Calculated properties

BaSbAs [P21/m], +1% uniaxial strain along [001]
functional: r²SCAN
strain energy: 0.462 meV atom⁻¹
uniaxial stress (tension positive): 0.486 GPa